Computed values

When monoclinic ordered In0.5Ga0.25Al0.25N (Pm, monoclinic) is calculated with PBE, the average volume per atom is 13.4 Å³ per atom.
We ran LDA on rhombohedral ZrMgO3 (R-3, rhombohedral) and found that its average volume per atom is 11.3 Å³ per atom.
When β-TiAl2O5 is calculated with r2SCAN, the average volume per atom is 10.1 Å³ per atom.
We ran Stillinger-Weber (force field) on orthorhombic Cd3SSe2 (Cmc2_1, orthorhombic) and found that its average volume per atom is 26.7 Å³ per atom.